HSE06 hybrid DFT gives PdAgNaF6 (P312, no. 149) a calculated bandgap energy of 2.27 eV.
r2SCAN meta-GGA predicts that CdAu3 (I4/mmm, no. 139) has a calculated bandgap energy of 0.00 eV.
r2SCAN meta-GGA predicts that SnTi3B4 (Pmmm, no. 47) (without spin polarization) has a ΔHf of -0.73 eV/atom.
DFT (PBE) predicts that Zr2CN (R-3m) has a crystal density of 6.86 g cm⁻³, an energy relative to competing phases of -20 meV per atom, a cohesive energy of 7.73 eV/atom and an electronic density of states at the Fermi level N(EF) of 0.26 per eV per atom.
r2SCAN+rVV10 gives MnUO4(CO3) (P2) a crystal density of 5.16 g cm⁻³, an energy relative to competing phases of 44 meV per atom and a cohesive energy of 6.04 eV/atom.
r2SCAN+U gives Fe2LiSbO6 (Fdd2, no. 43) a ΔHf of -1.71 eV/atom.
r2SCAN meta-GGA predicts that BaHgO2 (P63/mmc) has a magnetic moment of 0.00 μB/atom.
DD-RSH-CAM with spin-orbit coupling gives Sn3Se2Br2 (C2/m, no. 12) a calculated bandgap energy of 1.03 eV.
r2SCAN meta-GGA gives LaRuRhP2 (P4/nmm) a cell volume per atom of 17.9 A^3/atom.
HSE06 with spin-orbit coupling predicts that LiPbIrF6 (P312) has a calculated bandgap energy of 3.21 eV.
r2SCAN meta-GGA gives Pt5FeSi (P4/mmm, no. 123) a crystal density of 16.70 g cm⁻³, a cohesive energy of 5.90 eV/atom and an electronic density of states at the Fermi level N(EF) of 0.376 per eV per atom.
r2SCAN+D4 gives BiAsTe3 (C2/m, no. 12) a crystal density of 6.84 g cm⁻³ and an energy relative to competing phases of 31 meV per atom.
r2SCAN meta-GGA gives GdKS2 (R-3m, no. 166) a crystal density of 4.08 g cm⁻³, an energy relative to competing phases of -201 meV per atom and a cohesive energy of 4.84 eV/atom.
DFT (PBE) gives Sn3Mg5Li (Imm2, no. 44) a ΔHf of -0.20 eV/atom.
r2SCAN+rVV10 gives NaLaSb2 (P63/mmc) a cell volume per atom of 32.7 A^3/atom.
r2SCAN meta-GGA predicts that GaFeRh2 (I4/mmm, no. 139) has a magnetic moment of 1.13 μB/atom.
r2SCAN+rVV10 gives CsGaSe2 (I-4m2) a ΔHf of -1.08 eV/atom.
HSE06 hybrid DFT gives CsN5 (I4cm, no. 108) a magnetic moment of 0.00 μB/atom.
DFT (PBE) gives MgV2B6 (P6/mmm) a cell volume per atom of 8.4 A^3/atom.
r2SCAN+rVV10 predicts that Ca(HSO4)2·H2O (P2/c) has a cell volume per atom of 11.2 A^3/atom.
r2SCAN meta-GGA predicts that NiCo3Fe4 (R-3m, no. 166) has a cell volume per atom of 11.5 A^3/atom.
r2SCAN+rVV10 gives GaKGe2S6 (P1, no. 1) a calculated bandgap energy of 2.99 eV.
PBE0 predicts that Rb2Ba(CO3)2 (R-3m) has a calculated bandgap energy of 6.07 eV.
r2SCAN+rVV10 predicts that TiBaSe2S (Cmc21, no. 36) has a crystal density of 5.01 g cm⁻³, an energy relative to competing phases of 5 meV per atom and a cohesive energy of 4.97 eV/atom.
r2SCAN+D4 predicts that SbOCl5 (P-1) has a cell volume per atom of 25.3 A^3/atom.
r2SCAN+D4 predicts that monoclinic GeP (C2/m) has a magnetic moment of 0.00 μB/atom.
r2SCAN meta-GGA gives SnP2Se2S4 (P1, no. 1) (gap: HSE06, wavelength: 589, thickness: 500) a calculated Kane parameter Ep for the transition across the lowest direct bandgap of 0.12 eV.
r2SCAN meta-GGA predicts that GaTlTe2 (I4/mcm, no. 140) has a modulus of elasticity in shear of 14.3 GPa and a Young modulus of 36 GPa.
DFT (PBE) predicts that LaBS3 (Pna21, no. 33) has a ΔHf of -1.25 eV/atom.
r2SCAN meta-GGA gives FeMn3Sb4 (C2/m, no. 12) a ΔHf of -0.14 eV/atom.
r2SCAN meta-GGA predicts that Nb3SnH (P42/mmc) has a ΔHf of -0.31 eV/atom.
r2SCAN meta-GGA predicts that double perovskite OsInCa2O6 has a ΔHf of -2.25 eV/atom.